Computed values

Q: What does RPBE give for diffusion of the pair of substitutional Mg and a vacancy on Si sites along the (011) twin boundary in C54 TiSi2 (with a the shortest axis and c the longest) (remark: not checked against measurements)?
A: The defect segregation energy with respect to bulk TiSi$_2$ (negative = bound) is -0.73 eV.